orthorhombic GeSe, bismuth atom occupying a selenium lattice site
functional: r²SCAN+rVV10
distance from the Bi atom to its nearest neighbour, Ge (charge +1): 2.76 Å
displacement of the Bi atom from the lattice site (charge +1): 0.38 Å
distance from the Bi atom to its nearest neighbour, Ge (charge -1): 2.75 Å
displacement of the Bi atom from the lattice site (charge -1): 0.20 Å

reaction of adsorbed MoI4 with adsorbed Zn to give adsorbed MoI3 and adsorbed ZnI on Mo(110) pre-covered with 14.3 Zn atoms per nm², slab area 1.12 × 10⁻¹⁴ cm² per cell
functional: RPBE//rev-vdW-DF2
remark: the path's real top is probably higher; only an estimate, as no saddle converged; the top lies below the separated reactants or products
activation barrier from the separately adsorbed reactants: -0.04 eV

aqueous cleavage of the Si-P bond of SiH2(OH)-PH2 (a cluster model of phosphorus-doped silicon) by F⁻ with NH4⁺, with 3 extra water molecules treated explicitly, 1 mol L⁻¹ preassembled etchant, via an associative pathway
functional: ωB97M-V/SMD//B3LYP-D4
remark: this method missed its lab check
Gibbs energy barrier at 25 °C (largest rise from the reactants or any minimum reached first): 43.1 kJ/mol
log10 of the Eyring rate per bond in s⁻¹ (25 °C, 1 mol/L of preassociated etchant): 5.2

α-AlF3, (11-20) surface, reaction Al* + 3 F* + 2 HI(g) → Al vacancy + AlFI2(g) + 2 HF(g) at a top Al atom (originally bonded to 5 F), periodic surface cell, 1.39 nm² in area
functional: ωB97M-V//r²SCAN+rVV10
remark: r2SCAN+rVV10 missed its lab check on which materials etch
overall reaction energy per atom removed: 4.71 eV

amorphous Ga-Zn mixed oxide with a molar Ga-to-Zn ratio of 1:2, O atom (bonded to 2 Ga and 1 Zn; 2.49 Å from the defect) at interstitial H (charge -1; as a hydroxyl; nearest metals Ga at 2.3 Å, Ga at 2.5 Å, Ga at 2.5 Å, Zn at 3.0 Å and Zn at 3.5 Å)
functional: DFT-r2SCAN
remark: such values missed their lab check; a learned potential made the glass; metals trap two of the electrons, and in HSE06 such forms are almost never as stable as charge +1
quadrupole coupling C_Q of ¹⁷O: 6.06 MHz
field-gradient asymmetry η: 0.46

the reaction Al(CH3)3* → Al(CH3)2* + CH3* on Al/Rh-terminated RhAl(110) precovered with 15.8 Rh per nm², 1.01 nm² cell
functional: RPBE//rev-vdW-DF2
remark: only an estimate, as no saddle converged; the clean surface's value is doubtful; further bonds break past the saddle
energy of the transition state less that on the clean surface, both relative to the gas: -0.80 eV

amorphous In-Ga-Zn oxide (In:Ga:Zn = 4:1:1), Zn atom (bonded to 4 O; 3.51 Å from the defect) at an O vacancy holding one H (charge -1; as H on metal; the missing O was bonded to 2 In, 1 Ga and 1 Zn; nearest metals Zn at 2.0 Å, In at 2.2 Å, In at 2.3 Å, Ga at 2.5 Å and Ga at 3.3 Å)
functional: LAK on r²SCAN geometries
remark: such values missed their lab check; a learned potential made the glass; it may ionize in a larger cell; metals trap two of the electrons, and in HSE06 such forms are almost never as stable as charge +1
quadrupole coupling C_Q of ⁶⁷Zn: 14.7 MHz

α-cristobalite SiO2(101) surface with 4.9 single silanol groups per nm², band of the antisymmetric Al-O stretch of OH bonded to Al (one mode per cell) at the reacting site before the step Al-O-H* + HfCl4 → Al-O-HfCl3* + HCl (earlier: AlMe3 monomer binds at O-H and loses Me as CH4, then H2O replaces the grafted group's Me with OH, releasing CH4 (twice)), computational cell 1.6 nm² in area
functional: r²SCAN+rVV10
remark: not checked against measurements
infrared intensity (per cell, field normal to the surface): 3.4 km/mol

underdense amorphous InGaZnO4 of density 5.24 g/cm³, In atom (neighbours O at 2.05, 2.10, 2.13, 2.18 and 2.19 Å; nearest metal Zn at 2.99 Å; 4.66 Å from the defect) at an O vacancy holding one H (charge 0; as H on metal; the missing O was bonded to 2 In and 1 Ga; nearest metals Ga at 1.9 Å, In at 2.3 Å, In at 2.4 Å, In at 2.9 Å and Ga at 3.2 Å)
functional: LAK on r²SCAN geometries
remark: a learned potential made the glass; this form is never the stable one in HSE06
net s spin on the atom (in its PAW sphere): 0.003 electrons
net p spin on the atom (in its PAW sphere): 0.000 electrons
net d spin on the atom (in its PAW sphere): 0.000 electrons

rutile SnO2 (P42/mnm), complex of a niobium atom occupying a tin lattice site and a zinc atom occupying a tin lattice site, charge 0, spin 1/2, about Cs symmetry, nucleus: Sn with 6 O at 2.04 to 2.09 Å, 4.82 Å from the atom with the most spin, mean of 2 alike
functional: r²SCAN on HSE06 geometries
remark: the isotropic part lacks core polarization
isotropic ¹¹⁹Sn hyperfine coupling a: 28.2 MHz
axial ¹¹⁹Sn hyperfine coupling b (A∥ = a + 2b): -0.73 MHz

α-GaN, complex of a cadmium atom occupying a gallium lattice site and a cadmium atom occupying a gallium lattice site, spin-3/2 center with charge +1 and roughly C1 symmetry
functional: PBEsol on HSE06 geometries
net spin on all the Cd atoms: 0.14 electrons
net spin on all the Ga atoms: 0.02 electrons
net spin on all the N atoms: 2.84 electrons

(La, P) co-doped rutile TiO2 with 1 La and 1 P on Ti sites in 16 formula units, lowest-energy configuration in the search, zero-stress geometry, symmetry P1, a ≤ b along the parent rutile axes
functional: PBEsol on r²SCAN+rVV10 geometries
remark: not checked against measurements; the rutile cell is partly reconstructed; the rutile cell can't hold a distortion that may lower it
mean Born effective charge of Ti along a: 5.59 e
mean Born effective charge of Ti along b: 5.74 e
mean Born effective charge of Ti along c: 6.56 e
mean Born effective charge of P along a: 4.03 e
mean Born effective charge of P along b: 3.76 e
mean Born effective charge of P along c: 4.83 e

fluorinated monoclinic HfO2(-111), with 18.3 F per nm², O atom (bonded to 2 H, and to Hf of the surface; donating an H bond to F) of intact adsorbed H2O, coverage 0.76 per nm²
functional: r²SCAN on r²SCAN+rVV10 geometries
remark: the surface is metastable, as it has a lower form; a bond of the surface opens
Bader charge of O (ground state): -1.37 e
Bader charge of O (with the core hole, counting its charge): -0.96 e
adsorbate's gain of Bader electrons with the core hole (which overstates the charge transfer): 0.18

amorphous In-Zn mixed oxide with a molar In-to-Zn ratio of 2:1, In atom (bonded to 5 O; to 6 O without the defect; 2.99 Å from the defect) at an O vacancy (charge +2; the missing O was bonded to 2 In and 1 Zn; nearest metals In at 2.1 Å, Zn at 2.4 Å, In at 3.0 Å, Zn at 3.0 Å and In at 3.2 Å)
functional: DFT-r2SCAN
remark: such values missed their lab check, which had only other elements; a learned potential made the glass; includes a lasting rearrangement of the glass
quadrupole coupling C_Q of ¹¹⁵In: -168 MHz
field-gradient asymmetry η: 0.68

Si(111) whose top-layer Si atoms each carry one Cl, etch step (*Si)3SiCl + Br(g) → (*Si)2SiBrCl + *Si• (Br• breaking the Si-Si back bond), periodic surface cell, 1.15 nm² in area
functional: rev-vdW-DF2//r²SCAN+rVV10
remark: r2SCAN+rVV10 missed its lab check on barriers; semilocal DFT tends to lower or remove radicals' barriers
activation barrier (from the adsorbed state): 0.81 eV
reverse barrier: 0.22 eV

magnesium impurity at the (20-21)[1-210] symmetric tilt boundary in hexagonal close-packed ruthenium, one segregated atom for every 0.72 nm² of boundary
functional: DFT-PBEsol
remark: only its sign in r2SCAN was checked against measurements
Rice-Wang change in the work of separation per solute atom (negative if embrittling) (solute left where the cleavage finds it): -1.08 eV

polar orthorhombic (Pca21) Hf0.5Zr0.5O2 with Sr on 3.12% of the cation sites and compensating vacancies on 1.56% of the O sites, (111) film at +2% biaxial strain, one quasi-random Zr16Hf15SrO63 cell, lowest unconstrained path found for polarization reversal in 32 formula units
functional: DFT (LDA)
remark: not checked against measurements
switching barrier: 17.5 meV per formula unit

a single O adatom on bare ZrN(100)
functional: rev-vdW-DF2
remark: not checked against measurements; the program warned about an electronic state
adsorption energy from the free atom (negative if bound): -6.410 eV

non-crystalline In–Ga–Zn oxide with [In]:[Ga]:[Zn] = 3:2:1, O atom (bonded to 2 In and 1 Ga; to 2 In and 2 Ga without the defect; 2.76 Å from the defect) at an O vacancy (charge 0; the missing O was bonded to 1 In, 1 Ga and 1 Zn; nearest metals Zn at 1.6 Å, Ga at 1.6 Å, In at 2.2 Å, Ga at 3.2 Å and Ga at 3.7 Å)
functional: LAK on r²SCAN geometries
remark: such values missed their lab check; a learned potential made the glass
quadrupole coupling C_Q of ¹⁷O: -3.25 MHz

non-crystalline In–Ga–Zn oxide with [In]:[Ga]:[Zn] = 1:3:6, O atom (bonded to 1 In and 2 Zn; to 1 Ga and 2 Zn without the defect; 2.16 Å from the defect) at an O vacancy holding one H (charge -1; as H on metal; the missing O was bonded to 1 Ga and 3 Zn; nearest metals Ga at 1.8 Å, Zn at 2.0 Å, Zn at 2.0 Å, Zn at 2.6 Å and In at 3.3 Å)
functional: LAK on r²SCAN geometries
remark: such values missed their lab check; a learned potential made the glass; it may ionize in a larger cell; metals trap two of the electrons, and in HSE06 such forms are almost never as stable as charge +1
quadrupole coupling C_Q of ¹⁷O: 3.64 MHz

amorphous In-Ga mixed oxide with a molar In-to-Ga ratio of 1:1, O atom (neighbours Ga at 1.87 Å (which has 4 O), Ga at 1.92 Å (5 O), Ga at 2.01 Å (5 O)), defect-free, melt-quenched sample 7
functional: HSE06 ΔSCF on r²SCAN geometries
remark: not checked against measurements; a learned potential made the glass
core-level O 1s binding-energy shift (relative to its element's mean in the defect-free film): 0.47 eV

amorphous HfO2 on amorphous In2O3, O vacancy with added 2 H (charge +4; 5.2 Å into the amorphous In2O3 from the interface; nearest its centre are O at 1.7 Å, In at 1.8 Å and O at 1.9 Å) in a stack
functional: PBEsol on HSE06 geometries
remark: atoms' shifts narrowly missed their lab check; one small model of the interface; includes a wider rearrangement of the stack; an unsure alignment; the passivant doesn't stay bonded at the defect
initial-state In 3d binding-energy shift caused by the defect (one atom 3.9 Å from the defect's centre, the higher in value of 2 sorts there): 0.42 eV
initial-state O 1s binding-energy shift caused by the defect (one atom 4.1 Å from the defect's centre): 0.63 eV
initial-state In 3d binding-energy shift caused by the defect (one atom 4.4 Å from the defect's centre): 0.21 eV
initial-state In 3d binding-energy shift caused by the defect (one atom 4.8 Å from the defect's centre): 0.26 eV
initial-state O 1s binding-energy shift caused by the defect (one atom 4.9 Å from the defect's centre): 0.29 eV
initial-state In 3d binding-energy shift caused by the defect (one atom 5.8 Å from the defect's centre): 0.11 eV

wurtzite AlN (P63mc), complex of a zirconium atom occupying an aluminum lattice site and a vacancy on the aluminum sublattice, charge -1, spin 1/2, about C1 symmetry, nucleus: Al with 4 N at 1.86 to 1.89 Å, 1.89 Å from the atom with the most spin
functional: DD-PBE0 on HSE06 geometries
remark: the isotropic part lacks core polarization
isotropic ²⁷Al hyperfine coupling a: -25.6 MHz
axial ²⁷Al hyperfine coupling b (A∥ = a + 2b): 1.23 MHz

Au segregated to the coincidence interface between Mo(110) and TiN(001), A = 0.84 nm² per solute, coincidence lattice of 12:10 surface meshes, azimuthal rotation 26.2°, TiN strained by -1.9% and -4.1%
functional: DFT-r2SCAN
remark: not checked against measurements; an idealized interface, with no sites tried inside the TiN; the fracture surfaces are metastable
free-surface segregation energy from a substitutional site in bulk Mo (negative if bound) (solute on the TiN fracture surface): -0.49 eV

HfSiO4 (I41/amd), Re on Hf's site
functional: DFT-HSE06
remark: spin-orbit coupling matters here, and is left out; less sure for a partly filled d or f shell; the carriers may be the host's own; a charge may not be stable; the host's gap may be too narrow
transition level above valence band (-2/-3): 6.77 eV
transition level below conduction band (-2/-3): 0.48 eV

gaseous ScOBr, name: bromooxoscandium
functional: binary-encounter-Bethe (BEB) theory on G0W0 levels//ωB97X-D3(BJ)
remark: not checked against measurements
electron-impact ionization rate coefficient (Maxwellian electrons, kT = 2 eV): 4.2e-16 m³/s
electron-impact ionization rate coefficient (Maxwellian electrons, kT = 3 eV): 3.2e-15 m³/s
electron-impact ionization rate coefficient (Maxwellian electrons, kT = 5 eV): 1.9e-14 m³/s
electron-impact ionization rate coefficient (Maxwellian electrons, kT = 10 eV): 8.4e-14 m³/s

N diffusion along the Σ11 (332)[1-10] symmetric tilt grain boundary in bcc Ta
functional: RPBE
remark: the same calculation in r2SCAN missed its lab check
migration barrier of the interstitial N (along [1-10]): 2.07 eV
migration barrier of the interstitial N (along [11-3]): 1.92 eV

wurtzite ZnO doped with 25% Cd on the cation sites, (0001) layer, -3% biaxial strain, one quasi-random Zn36Cd12O48 structure, lowest polarization-inversion path found with no constraint on the path, 48 formula units
functional: DFT (LDA)
remark: not checked against measurements
switching barrier: 71.3 meV per formula unit

face-centered cubic Au, vacancy-mediated zinc diffusion on the gold sublattice, path: the lowest for long-range travel
functional: DFT-PBEsol
migration barrier: 0.53 eV

Os (P63/mmc), gold diffusion by exchange with a vacancy, occupying the Os lattice site, associated with a missing Os atom
functional: optB86b-vdW on r²SCAN geometries
remark: not checked against measurements
migration barrier (within the (001) plane): 3.09 eV
upper bound on the migration barrier (in all three dimensions): 3.28 eV
top of the highest hop in which the guest moves (above the lowest guest-vacancy pair): 1.75 eV
solute-vacancy binding energy (positive if they attract): 0.61 eV

ordered Mg0.75Cd0.25Te (P-43m), rhodium atom occupying a magnesium lattice site, alloy with an ordered atomic arrangement
functional: r²SCAN+rVV10
remark: this charge state isn't settled
Bader charge of the Rh atom (defect charge +1): 0.08 e

TaSi2 (P6222), yttrium diffusion by exchange with a vacancy, Ta-site species + V_Ta pair, chemical-potential range cut off by elemental precipitation or spontaneous vacancies, stability against other compounds not imposed
functional: PBEsol on r²SCAN geometries
remark: the same calculation in r2SCAN missed its lab check; an upper bound; diffusion in real samples may be far faster
activation energy of diffusion with equilibrium vacancies (Ta-rich): 8.84 eV
activation energy of diffusion with equilibrium vacancies (Si-rich): 7.10 eV